Computed values

Within DFT (LDA), Al2PAs (P-4m2) (P-4m2 order with 67% unlike pairs) (remark: doubtful: it includes the strain energy of another functional's geometry) is found to have a relative energy vs. the P-4m2 ordering with 22% heteroatomic pairs of 0.595 meV/atom.